DFT results

r2SCAN+U run on Gd3TiO6 (Cmc21) finished: theoretical least direct gap = 1.17 eV
HSE06 run on half-Heusler TiPtGe (F-43m) finished: theoretical least direct gap = 2.55 eV, theoretical band gap with spin-orbit coupling = 1.52 eV
r2SCAN run on CaMnTiN3 (Imm2) finished: theoretical least direct gap = 1.08 eV
HSE06 run on Sr5Bi6NiO12Br6 (Amm2) finished: theoretical least direct gap = 3.27 eV
HSE06 run on O'3-NaNiO2 finished: theoretical least direct gap = 2.38 eV
r2SCAN+rVV10 run on LiO3 (Cmcm) finished: theoretical least direct gap = 1.47 eV
r2SCAN run on CaMgO2 (P4/n) finished: theoretical least direct gap = 4.00 eV
HSE06 run on Ba6Bi2O11 (P1) finished: theoretical least direct gap = 3.22 eV
HSE06 run on BiPO4 (Pnma) finished: theoretical least direct gap = 5.22 eV, theoretical band gap with spin-orbit coupling = 4.55 eV [experiment: BiPO4 (phase not stated): band gap = 4.2 eV (approximate value)]
HSE06 run on Al2WO6 (P-31m) finished: theoretical least direct gap = 4.27 eV, theoretical band gap with spin-orbit coupling = 3.71 eV
HSE06 run on CsPbBi (Pnma) finished: theoretical least direct gap = 1.14 eV, theoretical band gap with spin-orbit coupling = 0.99 eV
LAK run on K5SiP3 (P21/c) finished: theoretical least direct gap = 1.62 eV
HSE06 run on CmSI (R-3m) finished: theoretical least direct gap = 3.48 eV
HSE06 run on Cd4ZnS5 (R3m) finished: theoretical least direct gap = 2.20 eV, theoretical band gap with spin-orbit coupling = 2.18 eV
r2SCAN+rVV10 run on ZnGaSe2 (P-3m1) finished: theoretical least direct gap = 0.16 eV
HSE06 run on Y4InN5 (I4/m) finished: theoretical least direct gap = 2.36 eV